In on W's site in amorphous Ni55W45, mean over sites by DFT (r2SCAN) (remark: not checked against measurements; a learned potential made the glass; only 1 site gave a value; sites were chosen for an easy hop of the host's atom) -> binding energy to a neighbouring W vacancy (positive if they attract) 0.70 eV